DFT results

r2SCAN+rVV10 run on otherwise H-covered AlN(0001), reaction N2H4(g) + C2H5* → N2H3* + C2H6(g) (exchange with a surface group; the molecule's H atom bonds to the surface group's C atom, and the rest of the molecule stays on the surface) at a surface Al atom, H on three top atoms in four, a neighbouring Al bears H, 1.00 nm² cell (remark: the surface rearranged as it relaxed; charges from the smooth valence density) finished: atoms-in-molecules (Bader) charge on the reacting aluminum in the activated complex = 2.40 e, atoms-in-molecules (Bader) charge on the reacting carbon in the activated complex = -0.39 e, atoms-in-molecules (Bader) charge on the reacting nitrogen in the activated complex = -1.09 e, atoms-in-molecules (Bader) charge on the reacting hydrogen in the activated complex = 0.43 e